We ran ωB97M-V//r²SCAN+rVV10 on the reaction Mg* + Zn(CH3)2(g) → [1 Zn in Mg's place]* + Mg(CH3)2(g) at a top Mg atom (originally bonded to 5 O) on clean MgO(100) surface (1.41 nm² cell) (remark: not checked against measurements) and found that its reaction energy of the conversion is 2.90 eV.
We ran RPBE//r²SCAN+rVV10 on the reaction Sc* + BCl3(g) → [1 B in Sc's place]* + ScCl3(g) at a top Sc atom (originally bonded to 5 O) on clean Sc2O3(111) surface of the bixbyite phase (1.67 nm² cell) (remark: not checked against measurements) and found that its reaction energy of the conversion is 0.99 eV.
When the reaction Cu* + ZrCl4(g) → [1 Zr in Cu's place, with 2 Cl adsorbed]* + CuCl2(g) at a top Cu atom (originally bonded to 3 O) on clean CuO(111) surface (1.39 nm² cell) is calculated with HSE06-D3(BJ)//r²SCAN+rVV10 (remark: not checked against measurements; a lower magnetic state may exist; r2SCAN+rVV10 distorts this crystal's cell), the reaction energy of the conversion is -1.92 eV.